Simulation summary

Formula; System; Functional; Remark; Result
Zn2SnO4 (P4122):Ti_Sn 12.5%, 1.5×10²¹ cm⁻³; periodic array of neutral dopants, at the undoped r2SCAN lattice, site symmetry 2; DFT-r2SCAN; not checked against measurements; "interatomic distance from Ti averaged over its first nearest neighbors (1NN) 2.002 Å; minimum nearest-neighbour distance of Ti 1.876 Å; largest distance from Ti to a nearest neighbor 2.132 Å; magnitude of the Ti off-centring from the lattice site 0.10 Å; ⟨dNN⟩ of the replaced atom in the pure host 2.076 Å"
heavily doped Ge (Fd-3m) with Ti substituting for 1.56% of the host atoms (6.8×10²⁰ cm⁻³); neutral dopant in a -43m configuration, repeated periodically, cell clamped at the dopant-free r2SCAN lattice; DFT-r2SCAN; not checked against measurements; "interatomic distance from Ti averaged over its first nearest neighbors (1NN) 2.518 Å; magnitude of the Ti off-centring from the lattice site 0.00 Å; ⟨dNN⟩ of the replaced atom in the pure host 2.458 Å"